Relaxed structures from a DFT study of these cases:
- tricarbonyl(trimethylenemethane)ruthenium adsorbed on a full inhibitor layer of aniline (bound by aniline → C6H6N* + ½ H2; 4.0 per nm²) on Ru(0001), with a quarter layer of O in hcp hollows (2×2)
- the reaction Ru(tmm)(CO)3 → C7H5O3Ru* + H* (by C-H scission, on the surface's metal atoms; Ru(tmm)(CO)3 = tricarbonyl(trimethylenemethane)ruthenium) at a full inhibitor layer of aniline (bound by aniline → C6H6N* + ½ H2; 4.0 per nm²) on Ru(0001), with a quarter layer of O in hcp hollows (2×2)
- tricarbonyl(trimethylenemethane)ruthenium adsorbed on a full inhibitor layer of aniline (bound by aniline → C6H6N* + ½ H2; 4.0 per nm²), less one molecule per cell, on Ru(0001), with a quarter layer of O in hcp hollows (2×2)
- the reaction Ru(tmm)(CO)3 → Ru(tmm)(CO)2* + CO* (Ru(tmm)(CO)3 = tricarbonyl(trimethylenemethane)ruthenium) at a full inhibitor layer of aniline (bound by aniline → C6H6N* + ½ H2; 4.0 per nm²), less one molecule per cell, on Ru(0001), with a quarter layer of O in hcp hollows (2×2)

They can include metastable forms and reference structures, such as a clean host or a free molecule. Learned potentials proposed many of the starting structures, and made any amorphous part.

A slab (C49H48N7O10Ru113), relaxed in r2SCAN+rVV10 with the first 56 atoms held:
227
Lattice="14.2712 0 0 -7.1356 12.3592 0 0 0 30" pbc="T T F"
Ru 4.077 0.589 6
Ru 11.213 0.589 6
Ru -0.51 1.471 6
Ru 6.626 1.471 6
Ru 2.039 2.354 6
Ru 9.174 2.354 6
Ru 4.587 3.237 6
Ru 11.723 3.237 6
Ru 0 4.12 6
Ru 7.136 4.12 6
Ru 2.548 5.003 6
Ru 9.684 5.003 6
Ru -2.039 5.885 6
Ru 5.097 5.885 6
Ru 0.51 6.768 6
Ru 7.645 6.768 6
Ru -4.078 7.651 6
Ru 3.058 7.651 6
Ru -1.529 8.534 6
Ru 5.607 8.534 6
Ru 1.019 9.417 6
Ru 8.155 9.417 6
Ru -3.568 10.299 6
Ru 3.568 10.299 6
Ru -1.019 11.182 6
Ru 6.116 11.182 6
Ru -5.606 12.065 6
Ru 1.529 12.065 6
Ru 5.606 0.294 8.126
Ru 12.742 0.294 8.126
Ru 1.019 1.177 8.126
Ru 8.155 1.177 8.126
Ru 3.568 2.06 8.126
Ru 10.703 2.06 8.126
Ru -1.019 2.943 8.126
Ru 6.116 2.943 8.126
Ru 1.529 3.826 8.126
Ru 8.665 3.826 8.126
Ru 4.078 4.708 8.126
Ru 11.213 4.708 8.126
Ru -0.51 5.591 8.126
Ru 6.626 5.591 8.126
Ru 2.039 6.474 8.126
Ru 9.174 6.474 8.126
Ru -2.549 7.357 8.126
Ru 4.587 7.357 8.126
Ru 0 8.239 8.126
Ru 7.136 8.239 8.126
Ru -4.587 9.122 8.126
Ru 2.548 9.122 8.126
Ru -2.039 10.005 8.126
Ru 5.097 10.005 8.126
Ru 0.51 10.888 8.126
Ru 7.645 10.888 8.126
Ru -4.077 11.771 8.126
Ru 3.058 11.771 8.126
Ru 4.088 0.587 10.22
Ru 11.202 0.611 10.247
Ru -0.513 1.507 10.245
Ru 9.18 2.348 10.238
Ru 0.012 4.122 10.243
Ru 9.66 4.982 10.246
Ru 5.098 5.887 10.223
Ru 0.506 6.787 10.249
Ru -4.074 7.644 10.233
Ru 1.026 9.404 10.23
Ru -3.588 10.277 10.25
Ru 3.58 10.271 10.238
Ru 6.124 11.177 10.235
Ru 6.635 1.439 10.265
Ru 2.061 2.382 10.284
Ru 4.569 3.225 10.261
Ru 11.731 3.196 10.271
Ru 7.152 4.151 10.271
Ru 2.537 4.979 10.264
Ru -2.03 5.908 10.25
Ru 7.625 6.743 10.252
Ru 3.071 7.667 10.262
Ru -1.521 8.5 10.272
Ru 5.583 8.555 10.268
Ru 8.173 9.449 10.27
Ru -1.002 11.203 10.258
Ru -5.615 12.04 10.256
Ru 1.511 12.071 10.261
Ru 5.715 0.269 12.346
Ru 12.751 0.298 12.258
Ru 8.116 1.099 12.348
Ru 1.018 1.158 12.298
Ru 6.134 2.924 12.3
Ru 4.072 4.724 12.277
Ru 11.219 4.721 12.289
Ru -0.496 5.59 12.265
Ru 2.06 6.495 12.339
Ru 9.17 6.476 12.255
Ru 4.579 7.391 12.326
Ru 7.128 8.237 12.302
Ru -2.024 10.026 12.289
Ru 0.472 10.977 12.349
Ru -4.067 11.771 12.262
Ru 3.054 11.756 12.307
Ru 10.809 2.027 12.433
Ru 3.55 2.136 12.414
Ru -1.09 2.878 12.403
Ru 8.627 3.921 12.378
Ru -2.444 7.333 12.417
Ru -0.065 8.161 12.384
Ru 2.605 9.121 12.382
Ru -4.622 9.216 12.39
Ru 5.043 9.975 12.439
Ru 7.75 10.871 12.443
Ru 1.645 3.798 12.464
Ru 6.712 5.574 12.456
O 4.122 0.528 13.535
O 9.145 2.311 13.498
O -0.008 4.171 13.545
O -4.104 7.619 13.518
O 0.969 9.425 13.515
O 5.033 5.907 13.584
O 6.131 11.253 13.571
N 3.511 10.386 13.707
H 10.376 4.469 13.997
H -2.808 9.786 14.016
H 0.342 1.668 14.062
N 12.053 2.37 14.149
H 5.529 3.335 14.088
N 7.793 4.847 14.133
N -1.212 7.594 14.132
H 6.549 8.618 14.073
N -5.458 10.141 14.141
N 2.684 3.014 14.162
H 12.354 1.523 14.624
H 3.293 3.678 14.636
H 8.379 5.542 14.593
H -0.989 6.704 14.577
N 2.053 6.884 14.619
H 2.688 7.682 14.615
H -4.873 10.843 14.59
H 1.121 7.282 14.705
C 1.083 1.298 14.817
C 6.363 2.991 14.761
C 11.199 4.559 14.759
C 7.355 8.317 14.806
C -2.044 9.768 14.838
C 2.212 2.079 15.09
C 11.941 3.412 15.071
C 7.405 3.88 15.062
C -1.371 8.573 15.117
C 8.394 9.213 15.093
C 3.35 10.326 15.088
H 1.512 11.45 15.107
H 5.35 1.188 15.284
H 10.509 6.491 15.396
H 6.229 6.62 15.448
H 5.177 9.258 15.411
H 6.908 12.091 15.477
C 6.14 1.871 15.561
H -2.72 11.661 15.566
C 0.653 0.319 15.716
C -3.171 5.62 15.66
C 2.353 6.06 15.746
C 7.028 7.304 15.707
C 2.226 10.898 15.708
H 0.447 5.062 15.764
C -2.161 10.763 15.804
H 4.327 6.85 15.929
C 4.295 9.663 15.884
C 8.143 3.682 16.237
C 2.903 1.855 16.287
C -1.654 3.374 16.298
C 1.395 5.199 16.273
C -5.201 9.087 16.315
C 3.601 6.17 16.351
C -0.823 8.397 16.394
H -1.025 2.521 16.531
H 3.772 2.458 16.514
H 8.949 4.365 16.483
H -4.388 9.766 16.542
O 11.436 0.594 16.584
H -0.293 7.478 16.628
C 6.914 1.651 16.689
C 1.355 0.099 16.892
C -2.532 5.55 16.888
C 7.72 7.172 16.902
C 7.894 2.579 17.037
C -1.626 10.571 17.071
C 2.048 10.76 17.074
C 2.479 0.878 17.174
C -1.777 4.42 17.198
C 8.733 8.081 17.206
H 6.752 0.771 17.298
C 4.108 9.538 17.252
C 1.681 4.494 17.434
C -0.962 9.381 17.36
C 3.883 5.449 17.502
H 1.173 11.201 17.535
H -2.627 6.362 17.598
H 7.472 6.373 17.591
H -6.103 11.687 17.581
C 11.323 0.846 17.692
H 0.94 3.813 17.837
H 4.851 9.012 17.842
H -1.744 11.331 17.835
H 8.49 2.425 17.928
C 2.975 10.073 17.855
H 4.857 5.548 17.968
H 3.031 0.723 18.095
C 2.917 4.62 18.06
H 9.277 7.996 18.141
H -1.27 4.361 18.153
H -0.535 9.221 18.343
H -0.201 1.369 18.89
H 2.82 9.968 18.922
H 3.132 4.057 18.96
H 6.039 11.45 19.252
C 10.613 2.988 19.532
Ru 11.296 1.203 19.576
O 10.209 4.06 19.553
C -0.791 1.701 19.737
C 9.614 0.375 19.926
H -0.597 2.706 20.091
C 5.485 11.834 20.1
O 1.473 12.233 20.156
C 13.001 0.73 20.671
H 5.006 11.095 20.73
C 12.106 1.238 21.666
H 12.274 2.234 22.057
H 11.619 0.54 22.335

A slab (C49H48N7O10Ru113), relaxed in r2SCAN+rVV10 with the first 56 atoms held:
227
Lattice="14.2712 0 0 -7.1356 12.3592 0 0 0 30" pbc="T T F"
Ru 4.077 0.589 6
Ru 11.213 0.589 6
Ru -0.51 1.471 6
Ru 6.626 1.471 6
Ru 2.039 2.354 6
Ru 9.174 2.354 6
Ru 4.587 3.237 6
Ru 11.723 3.237 6
Ru 0 4.12 6
Ru 7.136 4.12 6
Ru 2.548 5.003 6
Ru 9.684 5.003 6
Ru -2.039 5.885 6
Ru 5.097 5.885 6
Ru 0.51 6.768 6
Ru 7.645 6.768 6
Ru -4.078 7.651 6
Ru 3.058 7.651 6
Ru -1.529 8.534 6
Ru 5.607 8.534 6
Ru 1.019 9.417 6
Ru 8.155 9.417 6
Ru -3.568 10.299 6
Ru 3.568 10.299 6
Ru -1.019 11.182 6
Ru 6.116 11.182 6
Ru -5.606 12.065 6
Ru 1.529 12.065 6
Ru 5.606 0.294 8.126
Ru 12.742 0.294 8.126
Ru 1.019 1.177 8.126
Ru 8.155 1.177 8.126
Ru 3.568 2.06 8.126
Ru 10.703 2.06 8.126
Ru -1.019 2.943 8.126
Ru 6.116 2.943 8.126
Ru 1.529 3.826 8.126
Ru 8.665 3.826 8.126
Ru 4.078 4.708 8.126
Ru 11.213 4.708 8.126
Ru -0.51 5.591 8.126
Ru 6.626 5.591 8.126
Ru 2.039 6.474 8.126
Ru 9.174 6.474 8.126
Ru -2.549 7.357 8.126
Ru 4.587 7.357 8.126
Ru 0 8.239 8.126
Ru 7.136 8.239 8.126
Ru -4.587 9.122 8.126
Ru 2.548 9.122 8.126
Ru -2.039 10.005 8.126
Ru 5.097 10.005 8.126
Ru 0.51 10.888 8.126
Ru 7.645 10.888 8.126
Ru -4.077 11.771 8.126
Ru 3.058 11.771 8.126
Ru 4.089 0.587 10.22
Ru 11.202 0.611 10.247
Ru -0.513 1.507 10.246
Ru 9.18 2.348 10.238
Ru 0.012 4.122 10.243
Ru 9.659 4.983 10.246
Ru 5.099 5.886 10.221
Ru 0.505 6.787 10.25
Ru -4.074 7.644 10.232
Ru 1.027 9.404 10.23
Ru -3.588 10.277 10.25
Ru 3.579 10.27 10.237
Ru 6.125 11.177 10.234
Ru 6.635 1.439 10.264
Ru 2.061 2.382 10.284
Ru 4.569 3.226 10.26
Ru 11.731 3.195 10.271
Ru 7.153 4.152 10.27
Ru 2.537 4.979 10.264
Ru -2.029 5.909 10.25
Ru 7.626 6.743 10.253
Ru 3.071 7.667 10.262
Ru -1.521 8.5 10.273
Ru 5.584 8.556 10.268
Ru 8.173 9.449 10.27
Ru -1.002 11.203 10.258
Ru -5.615 12.041 10.256
Ru 1.511 12.071 10.261
Ru 5.716 0.269 12.346
Ru 12.752 0.297 12.259
Ru 8.116 1.099 12.347
Ru 1.019 1.158 12.299
Ru 6.134 2.925 12.299
Ru 4.074 4.726 12.276
Ru 11.221 4.721 12.289
Ru -0.495 5.59 12.265
Ru 2.061 6.493 12.339
Ru 9.171 6.477 12.256
Ru 4.581 7.389 12.324
Ru 7.128 8.238 12.303
Ru -2.023 10.027 12.289
Ru -4.066 11.771 12.262
Ru 3.055 11.757 12.306
Ru 10.809 2.025 12.433
Ru 3.551 2.136 12.413
Ru -1.09 2.877 12.404
Ru 8.628 3.921 12.379
Ru -2.444 7.333 12.417
Ru -0.063 8.161 12.386
Ru 2.603 9.119 12.382
Ru -4.62 9.217 12.39
Ru 5.044 9.975 12.438
Ru 7.75 10.871 12.445
Ru 0.473 10.977 12.351
Ru 1.645 3.798 12.463
Ru 6.712 5.575 12.458
O 4.122 0.528 13.535
O 9.145 2.31 13.498
O -0.008 4.171 13.545
O -4.104 7.62 13.517
O 0.97 9.425 13.519
O 5.033 5.908 13.588
O 6.13 11.252 13.572
N 3.51 10.385 13.704
H 10.375 4.471 13.985
H -2.805 9.787 14.019
H 0.343 1.671 14.065
H 5.53 3.336 14.091
N 7.793 4.845 14.134
N -1.21 7.595 14.131
H 6.555 8.628 14.081
N -5.454 10.145 14.14
N 12.05 2.368 14.151
N 2.685 3.017 14.16
H 12.351 1.522 14.627
H 3.295 3.681 14.632
H 8.38 5.54 14.593
H -0.979 6.707 14.574
N 2.074 6.866 14.624
H 2.75 7.63 14.619
H -4.868 10.849 14.586
H 1.165 7.315 14.72
C 1.087 1.3 14.816
C 6.363 2.991 14.763
C 11.197 4.56 14.75
C 7.359 8.327 14.815
C -2.04 9.769 14.84
C 2.216 2.081 15.087
C 11.929 3.409 15.073
C 7.407 3.877 15.063
C -1.366 8.573 15.116
C 8.4 9.219 15.095
C 3.335 10.304 15.082
H 1.585 11.559 15.117
H 5.351 1.185 15.282
H 10.507 6.495 15.379
H 5.065 9.081 15.378
H 6.241 6.624 15.455
H 6.921 12.085 15.474
C 6.143 1.868 15.559
H -2.712 11.662 15.57
C 0.664 0.315 15.712
C -3.18 5.622 15.65
C 2.34 6.025 15.747
C 7.038 7.309 15.713
C 2.254 10.943 15.71
H 0.391 5.111 15.778
C -2.152 10.764 15.806
H 4.353 6.708 15.911
C 4.219 9.547 15.862
C 8.151 3.673 16.233
C 2.911 1.856 16.282
C -1.685 3.367 16.31
C 1.347 5.208 16.28
C 3.596 6.071 16.343
C -5.189 9.092 16.314
C -0.812 8.398 16.391
H 3.779 2.461 16.507
H 8.959 4.353 16.477
H -4.374 9.77 16.539
O 11.585 0.482 16.622
H -1.061 2.514 16.551
H -0.283 7.478 16.624
C 6.923 1.641 16.681
C 1.372 0.092 16.884
C -2.56 5.548 16.888
C 7.737 7.174 16.905
C 7.907 2.565 17.028
C -1.609 10.574 17.069
C 2.058 10.786 17.072
C 2.494 0.875 17.166
C -1.818 4.414 17.208
C 8.749 8.085 17.206
C 4.017 9.404 17.226
H 6.763 0.757 17.285
C 1.607 4.491 17.441
C -0.944 9.383 17.356
C 3.851 5.341 17.496
H 1.216 11.28 17.541
H -2.66 6.362 17.596
H 7.493 6.373 17.592
H -6.08 11.675 17.571
C 11.46 0.744 17.726
H 0.839 3.844 17.846
H 4.713 8.806 17.805
C 2.927 10.013 17.839
H -1.723 11.334 17.832
H 8.51 2.405 17.914
H 4.832 5.393 17.954
H 3.049 0.718 18.085
C 2.848 4.564 18.063
H 9.297 8 18.138
H -1.328 4.35 18.173
H -0.512 9.225 18.337
H -0.082 1.424 18.876
H 2.76 9.893 18.902
H 3.04 3.993 18.963
H 6.281 11.471 19.295
C 10.666 2.885 19.544
Ru 11.434 1.135 19.605
O 10.209 3.935 19.557
C -0.679 1.743 19.724
C 9.796 0.244 20.015
H -0.531 2.763 20.059
C 5.715 11.843 20.141
O 1.684 12.07 20.288
C 13.176 0.767 20.683
H 5.285 11.094 20.793
C 12.269 1.249 21.68
H 12.392 2.259 22.051
H 11.829 0.539 22.37

A slab (C49H48N7O10Ru113), relaxed in r2SCAN+rVV10 with the first 56 atoms held:
227
Lattice="14.2712 0 0 -7.1356 12.3592 0 0 0 30" pbc="T T F"
Ru 4.077 0.589 6
Ru 11.213 0.589 6
Ru -0.51 1.471 6
Ru 6.626 1.471 6
Ru 2.039 2.354 6
Ru 9.174 2.354 6
Ru 4.587 3.237 6
Ru 11.723 3.237 6
Ru 0 4.12 6
Ru 7.136 4.12 6
Ru 2.548 5.003 6
Ru 9.684 5.003 6
Ru -2.039 5.885 6
Ru 5.097 5.885 6
Ru 0.51 6.768 6
Ru 7.645 6.768 6
Ru -4.078 7.651 6
Ru 3.058 7.651 6
Ru -1.529 8.534 6
Ru 5.607 8.534 6
Ru 1.019 9.417 6
Ru 8.155 9.417 6
Ru -3.568 10.299 6
Ru 3.568 10.299 6
Ru -1.019 11.182 6
Ru 6.116 11.182 6
Ru -5.606 12.065 6
Ru 1.529 12.065 6
Ru 5.606 0.294 8.126
Ru 12.742 0.294 8.126
Ru 1.019 1.177 8.126
Ru 8.155 1.177 8.126
Ru 3.568 2.06 8.126
Ru 10.703 2.06 8.126
Ru -1.019 2.943 8.126
Ru 6.116 2.943 8.126
Ru 1.529 3.826 8.126
Ru 8.665 3.826 8.126
Ru 4.078 4.708 8.126
Ru 11.213 4.708 8.126
Ru -0.51 5.591 8.126
Ru 6.626 5.591 8.126
Ru 2.039 6.474 8.126
Ru 9.174 6.474 8.126
Ru -2.549 7.357 8.126
Ru 4.587 7.357 8.126
Ru 0 8.239 8.126
Ru 7.136 8.239 8.126
Ru -4.587 9.122 8.126
Ru 2.548 9.122 8.126
Ru -2.039 10.005 8.126
Ru 5.097 10.005 8.126
Ru 0.51 10.888 8.126
Ru 7.645 10.888 8.126
Ru -4.077 11.771 8.126
Ru 3.058 11.771 8.126
Ru 4.089 0.586 10.22
Ru 11.202 0.612 10.24
Ru -0.511 1.508 10.244
Ru 9.177 2.351 10.236
Ru 0.009 4.121 10.246
Ru 9.66 4.984 10.247
Ru 5.098 5.886 10.22
Ru -4.073 7.643 10.234
Ru 1.028 9.405 10.233
Ru 3.577 10.266 10.233
Ru 6.126 11.176 10.232
Ru 6.633 1.44 10.264
Ru 2.061 2.381 10.285
Ru 4.57 3.226 10.262
Ru 11.731 3.197 10.27
Ru 7.153 4.153 10.273
Ru 2.537 4.978 10.263
Ru -2.028 5.911 10.251
Ru 7.626 6.745 10.257
Ru 0.505 6.787 10.251
Ru 3.068 7.669 10.264
Ru -1.521 8.501 10.275
Ru 5.585 8.552 10.265
Ru 8.174 9.448 10.272
Ru -3.588 10.276 10.253
Ru -1.002 11.201 10.261
Ru -5.614 12.041 10.257
Ru 1.506 12.07 10.255
Ru 12.752 0.295 12.25
Ru 5.716 0.269 12.345
Ru 8.115 1.099 12.343
Ru 1.018 1.159 12.3
Ru 6.136 2.925 12.301
Ru 4.075 4.726 12.276
Ru 11.232 4.719 12.295
Ru -0.496 5.589 12.267
Ru 2.057 6.488 12.336
Ru 9.174 6.479 12.259
Ru 4.58 7.384 12.323
Ru 7.123 8.241 12.309
Ru -2.025 10.028 12.292
Ru -4.064 11.773 12.264
Ru 3.057 11.756 12.286
Ru 10.801 2.022 12.414
Ru 3.553 2.137 12.414
Ru -1.098 2.87 12.408
Ru 8.629 3.928 12.381
Ru -2.441 7.336 12.424
Ru -0.058 8.166 12.389
Ru 2.611 9.12 12.399
Ru -4.621 9.216 12.396
Ru 5.055 9.978 12.417
Ru 7.753 10.874 12.446
Ru 0.476 10.977 12.357
Ru 1.644 3.797 12.463
Ru 6.706 5.579 12.464
O 4.126 0.532 13.537
O 9.145 2.313 13.491
O -0.016 4.163 13.543
O -4.102 7.616 13.527
O 0.979 9.435 13.53
O 5.024 5.907 13.598
O 6.131 11.255 13.568
N 3.533 10.404 13.687
H 10.439 4.537 13.966
H -2.813 9.772 14.045
H 0.339 1.698 14.071
N 12.012 2.309 14.145
H 5.549 3.306 14.14
N 7.788 4.872 14.137
N -1.206 7.601 14.135
H 6.514 8.7 14.084
N -5.457 10.15 14.142
N 2.691 3.017 14.156
H 12.289 1.441 14.599
H 3.304 3.68 14.627
H 8.372 5.572 14.594
H -0.974 6.714 14.58
N 2.034 6.822 14.617
H 2.742 7.555 14.63
H -4.869 10.848 14.594
H 1.144 7.311 14.683
C 1.076 1.32 14.823
C 6.413 2.972 14.772
C 11.251 4.532 14.76
C 7.312 8.364 14.806
C -2.033 9.773 14.848
C 2.221 2.082 15.086
C 11.836 3.301 15.105
C 7.444 3.88 15.056
C -1.335 8.59 15.115
C 8.381 9.223 15.091
C 3.513 10.461 15.074
H 2.434 12.321 15.145
H 5.516 1.093 15.248
H 4.613 8.644 15.306
H -3.572 6.501 15.409
H 6.16 6.678 15.429
C 6.296 1.794 15.511
H 6.887 12.129 15.492
H -2.697 11.671 15.576
C 0.64 0.347 15.723
H 0.242 5.118 15.711
C -3.099 5.566 15.694
C 2.223 5.973 15.75
C 6.974 7.342 15.693
C 2.902 11.537 15.735
C 4.116 9.45 15.834
C -2.111 10.786 15.798
H 4.26 6.572 15.99
C 8.248 3.659 16.182
C 1.181 5.194 16.25
C 2.926 1.84 16.271
C -5.2 9.061 16.301
C 12.281 3.115 16.421
H 9.028 4.37 16.43
C 3.453 5.982 16.4
C -0.714 8.446 16.363
C 7.177 1.526 16.547
H 3.815 2.423 16.484
H -4.367 9.717 16.528
H -0.174 7.532 16.594
H 12.722 2.163 16.701
C 1.346 0.118 16.895
C 8.122 2.486 16.904
C 7.683 7.167 16.872
C -2.627 5.38 16.987
C -1.486 10.635 17.029
H 7.126 0.581 17.073
C 2.897 11.579 17.121
C 2.488 0.875 17.163
C 8.722 8.047 17.178
C 4.106 9.503 17.218
C -2.104 4.139 17.35
C -0.787 9.462 17.305
C 1.366 4.482 17.427
H 9.557 0.053 17.623
C 3.627 5.269 17.578
H 7.429 6.361 17.55
H -6.129 11.722 17.594
H 8.798 2.307 17.734
H -2.698 6.182 17.711
H 0.558 3.868 17.803
H 4.584 8.712 17.785
H -1.561 11.415 17.778
C 3.492 10.569 17.871
H 3.04 0.713 18.083
C 2.577 4.529 18.108
H 4.587 5.313 18.081
H 9.275 7.929 18.103
H -0.291 9.336 18.261
H -1.774 3.971 18.369
H 5.303 3.158 18.487
H 5.298 1.341 18.696
H 2.707 3.969 19.026
H 3.478 10.616 18.953
C 5.29 2.316 19.167
O 8.452 4.708 19.593
O 8.443 0.088 20.032
C 7.839 3.868 20.071
C 7.836 1.007 20.348
C 4.708 2.455 20.464
H 4.876 4.621 20.462
Ru 6.752 2.498 20.849
H 4.884 0.337 20.901
C 4.893 3.732 21.082
C 4.897 1.332 21.33
H 4.582 3.864 22.11
H 4.583 1.409 22.363
C 7.404 2.674 22.641
O 7.755 2.773 23.725

A slab (C42H42N7O7Ru112), relaxed in r2SCAN+rVV10 with the first 56 atoms held:
210
Lattice="14.2712 0 0 -7.1356 12.3592 0 0 0 27.5" pbc="T T F"
Ru 4.077 0.589 6
Ru 11.213 0.589 6
Ru -0.51 1.471 6
Ru 6.626 1.471 6
Ru 2.039 2.354 6
Ru 9.174 2.354 6
Ru 4.587 3.237 6
Ru 11.723 3.237 6
Ru 0 4.12 6
Ru 7.136 4.12 6
Ru 2.548 5.003 6
Ru 9.684 5.003 6
Ru -2.039 5.885 6
Ru 5.097 5.885 6
Ru 0.51 6.768 6
Ru 7.645 6.768 6
Ru -4.078 7.651 6
Ru 3.058 7.651 6
Ru -1.529 8.534 6
Ru 5.607 8.534 6
Ru 1.019 9.417 6
Ru 8.155 9.417 6
Ru -3.568 10.299 6
Ru 3.568 10.299 6
Ru -1.019 11.182 6
Ru 6.116 11.182 6
Ru -5.606 12.065 6
Ru 1.529 12.065 6
Ru 5.606 0.294 8.126
Ru 12.742 0.294 8.126
Ru 1.019 1.177 8.126
Ru 8.155 1.177 8.126
Ru 3.568 2.06 8.126
Ru 10.703 2.06 8.126
Ru -1.019 2.943 8.126
Ru 6.116 2.943 8.126
Ru 1.529 3.826 8.126
Ru 8.665 3.826 8.126
Ru 4.078 4.708 8.126
Ru 11.213 4.708 8.126
Ru -0.51 5.591 8.126
Ru 6.626 5.591 8.126
Ru 2.039 6.474 8.126
Ru 9.174 6.474 8.126
Ru -2.549 7.357 8.126
Ru 4.587 7.357 8.126
Ru 0 8.239 8.126
Ru 7.136 8.239 8.126
Ru -4.587 9.122 8.126
Ru 2.548 9.122 8.126
Ru -2.039 10.005 8.126
Ru 5.097 10.005 8.126
Ru 0.51 10.888 8.126
Ru 7.645 10.888 8.126
Ru -4.077 11.771 8.126
Ru 3.058 11.771 8.126
Ru 4.088 0.587 10.222
Ru 11.204 0.615 10.243
Ru -0.511 1.51 10.248
Ru 9.177 2.351 10.234
Ru 0.007 4.119 10.235
Ru 2.539 4.974 10.246
Ru -2.031 5.912 10.249
Ru 5.101 5.89 10.222
Ru 0.5 6.794 10.239
Ru -4.07 7.645 10.238
Ru 1.033 9.409 10.235
Ru 3.575 10.265 10.236
Ru 6.124 11.176 10.236
Ru 6.635 1.44 10.266
Ru 2.06 2.381 10.277
Ru 4.569 3.224 10.255
Ru 11.733 3.193 10.272
Ru 7.156 4.153 10.276
Ru 9.657 4.982 10.252
Ru 7.632 6.745 10.26
Ru 3.076 7.677 10.254
Ru -1.513 8.501 10.28
Ru 5.581 8.552 10.267
Ru 8.173 9.446 10.275
Ru -3.589 10.274 10.256
Ru -1.002 11.2 10.264
Ru -5.613 12.04 10.258
Ru 1.507 12.07 10.258
Ru 5.715 0.274 12.348
Ru 12.75 0.299 12.255
Ru 8.117 1.106 12.347
Ru 1.025 1.161 12.303
Ru 6.129 2.929 12.299
Ru 4.061 4.725 12.267
Ru 11.211 4.714 12.276
Ru -0.482 5.596 12.257
Ru 2.052 6.497 12.251
Ru 9.183 6.473 12.269
Ru 4.563 7.394 12.337
Ru 7.117 8.241 12.311
Ru -2.024 10.024 12.295
Ru 3.056 11.749 12.288
Ru -4.069 11.77 12.268
Ru 10.804 2.029 12.422
Ru 3.546 2.15 12.414
Ru -1.092 2.883 12.433
Ru 1.636 3.813 12.448
Ru 8.643 3.927 12.397
Ru -2.429 7.335 12.436
Ru -0.039 8.158 12.422
Ru 2.595 9.091 12.441
Ru -4.622 9.209 12.403
Ru 5.042 9.974 12.429
Ru 7.754 10.871 12.447
Ru 0.474 10.983 12.361
Ru 6.716 5.58 12.454
O 4.114 0.539 13.529
O 9.152 2.311 13.507
O -4.087 7.606 13.536
O 0.964 9.466 13.545
O -0.002 4.185 13.569
O 5.024 5.899 13.57
O 6.129 11.259 13.566
N 3.512 10.401 13.697
H 0.359 1.651 14.04
H -2.369 5.06 14.05
H -2.825 9.782 14.028
N 2.679 3.068 14.144
H 5.489 3.379 14.066
N 7.791 4.861 14.124
N -1.184 7.625 14.143
H 6.47 8.721 14.077
N -5.471 10.129 14.143
N 12.028 2.322 14.153
H 12.266 1.42 14.561
H 3.244 3.778 14.608
H 8.402 5.532 14.589
H -0.829 6.783 14.592
H -4.881 10.819 14.603
C 6.313 3.031 14.748
C 1.111 1.327 14.813
C 7.257 8.371 14.806
C -2.045 9.793 14.835
H 1.262 5.383 14.884
C 7.37 3.903 15.046
C 11.541 4.573 14.983
C 2.188 2.176 15.103
C -1.337 8.62 15.113
C 8.345 9.206 15.089
C 3.451 10.444 15.086
H 2.377 12.309 15.134
C 11.708 3.2 15.195
H 5.244 1.27 15.309
H 2.133 6.766 15.346
H 4.486 8.587 15.344
H 6.023 6.747 15.461
H 6.981 12.093 15.493
C 6.056 1.935 15.571
N 1.829 5.833 15.593
H -2.746 11.681 15.562
C 0.687 0.372 15.738
C 6.876 7.372 15.702
C 2.828 11.522 15.733
H -3.149 6.498 15.822
C -2.156 10.8 15.791
C 4.023 9.422 15.856
C -3.029 5.439 16.028
C 8.1 3.704 16.22
C 9.028 9.035 16.3
C 2.806 2.073 16.355
H 8.918 4.373 16.449
C -0.743 8.473 16.371
C 11.566 2.715 16.502
H 0.237 3.9 16.455
H -4.394 9.67 16.527
H 3.62 2.747 16.6
H -0.196 7.566 16.605
C 6.822 1.715 16.705
H 11.682 1.651 16.685
C 1.426 5.637 16.905
C 7.577 7.191 16.885
C 1.338 0.25 16.959
C 7.826 2.622 17.038
C -1.562 10.645 17.035
C 2.785 11.566 17.12
C 0.605 4.553 17.241
C 8.644 8.039 17.183
C 4.003 9.494 17.238
H 6.637 0.849 17.325
C 2.387 1.118 17.266
C 11.127 4.946 17.323
C -0.856 9.477 17.318
C 11.292 3.582 17.549
H 9.424 0.039 17.606
H 7.284 6.41 17.576
H 2.472 7.356 17.664
H -6.123 11.863 17.674
H 4.476 8.709 17.818
H -1.678 11.411 17.792
H 8.423 2.473 17.931
C 1.865 6.495 17.923
C 3.379 10.563 17.88
H 10.926 5.62 18.147
H 9.188 7.919 18.114
H 2.876 1.056 18.231
H -0.391 9.34 18.288
H 11.208 3.186 18.555
C 0.274 4.316 18.566
H -0.352 3.465 18.804
H 3.357 10.612 18.962
C 1.519 6.248 19.243
C 0.729 5.154 19.58
H 1.87 6.92 20.018
H 0.47 4.961 20.613
